Calculated properties

| Compound | Space group | Case | Theory | Remark | Result | experiment |
|---|---|---|---|---|---|---|
| Pd$_{4}$BiAs$_{3}$ | #44 | (010) face, 12.0 Å film | r²SCAN+SOC | - | workfunction 5.1 eV | - |
| Cd$_{2}$MgZnSTe$_{3}$ | #8 | - | DFT (r2SCAN) | - | formation enthalpy -0.7 eV/atom | - |
| hafnium germanate | #113 | (100) face, 6.9 Å film | DFT (r2SCAN) | - | surface energy per unit area 1.2 J/m^2 | - |
| Ba2HgPSb | P21/m | (010) surface, 11.7 Å film | TASK | - | valence band maximum below the vacuum level 3.5 eV | - |
| WReS$_{4}$ | - | nanosheet | DFT-LDA | - | EA 5.9 eV | - |
| TiSbP$_{3}$ | #6 | - | DFT (r2SCAN) | - | transverse elastic wave velocity in the polycrystal 2.553 km/s; Θ$_{D}$ (elastic) 320.8 K | - |
| MgYPd | #62 | (001) face, 17.1 Å film | DFT (r2SCAN) | - | density of electronic states g(E) within roughly 0.2 eV on either side of the Fermi level 0.679 states/eV per atom | - |
| ScTi2PtN | I4/mcm | (100) surface, 11.4 Å film | hybrid DFT (HSE06) | doubtful: it includes the strain energy of another functional's geometry | surface energy per unit area 2.1 J/m^2 | - |
| Rb2PdF3Cl | Amm2 | neutral Cl vacancy, 28-atom cell | DFT (r2SCAN) | - | net μ$_{spin}$ per cell 1 Bohr magnetons; largest local spin magnetic moment μ$_{spin}$ 0.661 Bohr magnetons | - |
| GeSi$_{5}$ | #38 | substitutional C impurity at the Ge site (CGe), 1 in 12 | MS0 | doubtful: it includes the strain energy of another functional's geometry | energy of substitution 1.6 eV | - |
| A15 Mo$_{3}$Sn | #223 | substitutional In impurity at the Sn site (InSn), 1 in 8 | DFT (PBEsol) | - | density of electronic states g(E) within roughly 0.4 eV on either side of the Fermi level 0.571 states/eV per atom | - |
| HfSnS3Te | P3m1 | Cl substituting for S (site 1 of 3), 1 in 12 | r²SCAN+rVV10 | - | energy of substitution 0.2 eV | - |
| HfTiMo$_{2}$N$_{2}$ | #74 | - | DFT (r2SCAN) | - | crystal density 9.866 g/cc; average nearest-neighbor distance 2.150 Å; unit cell dimension a 4.424 Å; b lattice parameter 4.426 Å; lattice parameter c 15.34 Å; average bond length from Hf to its 5 closest atoms 2.213 Å | - |
| Si$_{7}$C | #121 | (100) face, 5.2 Å film | HISS | doubtful: it includes the strain energy of another functional's geometry | surface energy per unit area 1.8 J/m^2 | - |
| Ta$_{5}$W$_{4}$Al | #123 | (110) face, 9.2 Å film | HSE12s | doubtful: it includes the strain energy of another functional's geometry | surface energy per unit area 3.0 J/m^2 | - |
| Fe$_{3}$Ni$_{8}$ | #12 | - | SevenNet-0 (machine-learned potential) | without LO-TO splitting | maximum zone-center phonon frequency (no LO-TO splitting) 280 cm^-1 | - |
| Cs$_{2}$Pt$_{2}$NiSe$_{4}$ | #69 | (110) face, 8.5 Å film | hybrid DFT (HSE06) | - | calculated bandgap energy 0.0 eV | - |
| SrYCuS$_{3}$ | #63 | substitutional As impurity at the S site (AsS) (5-fold site), 1 in 18 | hybrid DFT (HSE06) | doubtful: it includes the strain energy of another functional's geometry | energy of substitution 3.3 eV | - |
| CrPt$_{7}$ | #225 | substitutional Fe impurity at the Pt site (FePt) (next to 12 Pt), 3.57% Fe | hybrid DFT (HSE06) | doubtful: the cells may be in different spin or electronic states, so their differences needn't come from the stated change | DOS spin polarization near E$_{F}$ 0.55 %; net μ$_{spin}$ per cell 29.07 Bohr magnetons | - |
| Cs$_{4}$Cl$_{3}$Br | #221 | substitutional S impurity at the Br site (SBr), 1 in 4 | PET-OMat-S+D3(BJ) (machine-learned potential) | - | energy of substitution 2.8 eV | - |
| Pd$_{7}$SnP$_{2}$ | #69 | (110) face, 7.9 Å film | HISS | - | density of electronic states g(E) within roughly 0.2 eV on either side of the Fermi level 0.295 states/eV per atom | - |
| calcium monophosphide | #189 | - | DD-r²SCANH | - | calculated widest DOS gap near the Fermi level E$_{F}$ 1.316 eV; calculated HOMO-LUMO gap 1.316 eV | - |
| B$_{4}$P$_{2}$AsSb | #160 | neutral Sb vacancy (VSb), 72-atom cell | DFT (r2SCAN) | - | net μ$_{spin}$ per cell 1 Bohr magnetons; largest local spin magnetic moment μ$_{spin}$ 0.392 Bohr magnetons | - |
| CaCu$_{2}$Ga$_{3}$ | #191 | neutral Cu vacancy (VCu), 36-atom cell | DFT (PBEsol) | - | density of electronic states g(E) within roughly 0.4 eV on either side of the Fermi level 0.287 states/eV per atom | - |
| Bi$_{8}$SeS$_{5}$ | #12 | - | rev-vdW-DF2 | - | average bond length from Se to its 3 closest atoms 3.049 Å; average bond length from S to its 3 closest atoms 2.842 Å | - |
| Y$_{4}$PtZn$_{2}$Al | #166 | (11-20) face, 9.9 Å film | PET-MAD-S 1.6 (machine-learned potential) | - | surface energy per unit area 1.1 J/m^2 | - |
| Cu2O | Pn-3m | (311) surface, 5.1 Å film | DFT (r2SCAN) | - | EA 4.4 eV | Cu2O (cuprite, Pn-3m): electron affinity 3.1 eV (300 K, approximate) |
| LuCd | - | slab model of the (110) surface, about 13 Å thick, with In for the outermost Cd | DFT (r2SCAN) | - | density of electronic states g(E) within roughly 0.2 eV on either side of the Fermi level 0.797 states/eV per atom | - |
| Y$_{4}$CoCu$_{3}$ | #25 | - | DFT (PBEsol) | - | density of electronic states g(E) within roughly 0.4 eV on either side of the Fermi level 0.829 states/eV per atom | - |
| HfRhPdSn | F-43m | (110) surface, 4.6 Å film | DFT-LDA | - | density of electronic states g(E) within roughly 0.2 eV on either side of the Fermi level 0.754 states/eV per atom | - |
| RhPtGe | #216 | neutral Pt vacancy (VPt), 24-atom cell | DFT (r2SCAN) | - | density of electronic states g(E) within roughly 0.4 eV on either side of the Fermi level 0.383 states/eV per atom | - |
| Zr$_{6}$CoAs$_{2}$ | #157 | neutral Zr vacancy (VZr) (13-fold site), 27-atom cell | r²SCAN+rVV10 | - | density of electronic states g(E) within roughly 0.4 eV on either side of the Fermi level 0.845 states/eV per atom | - |